Simulation summary

Q: What does DD-RSH-CAM give for Sc at the Nb position in ζ-diniobium pentoxide?
A: The off-center displacement of Sc (charge state 0) is 0.14 Å.